Pt₄Ca₅ in C2/m by r²SCAN → elastic constant C11 81.7 GPa, elastic constant C12 56.9 GPa, elastic constant C13 51.1 GPa, elastic constant C22 86.4 GPa, elastic constant C23 51.8 GPa, elastic constant C33 84.6 GPa
Y₄PSe₂ in R-3m by r2SCAN+rVV10 → elastic constant C11 136 GPa, elastic constant C12 32.6 GPa, elastic constant C13 50.6 GPa, elastic constant C33 131 GPa, elastic constant C44 53.0 GPa, elastic constant C14 19.8 GPa
Cr₂Te₄O₁₁ in P2₁/c by r2SCAN+U → elastic constant C11 103 GPa, elastic constant C12 22.3 GPa, elastic constant C13 18.6 GPa, elastic constant C22 108 GPa, elastic constant C23 62.5 GPa, elastic constant C33 123 GPa
La3Cu4Ge4 in Immm by r²SCAN → elastic constant C11 153 GPa, elastic constant C12 40.9 GPa, elastic constant C13 59.3 GPa, elastic constant C22 184 GPa, elastic constant C23 64.5 GPa, elastic constant C33 156 GPa
BaGaB₄O₈(OH)·H₂O in P-1 by r²SCAN → elastic constant C11 118 GPa, elastic constant C12 40.1 GPa, elastic constant C13 23.4 GPa, elastic constant C22 138 GPa, elastic constant C23 45.1 GPa, elastic constant C33 101 GPa
AlFeBi₂O₆ in R3 by r2SCAN+U → elastic constant C11 260 GPa, elastic constant C12 120 GPa, elastic constant C13 43.0 GPa, elastic constant C33 187 GPa, elastic constant C44 41.1 GPa, elastic constant C14 29.2 GPa
C₅H₅AgN₂O₂ in P2₁/c by r2SCAN+rVV10 → elastic constant C46 -1.4 GPa
IrRu₄La₂B₄ in Fmmm by r²SCAN → elastic constant C44 70.0 GPa, elastic constant C55 87.9 GPa, elastic constant C66 78.1 GPa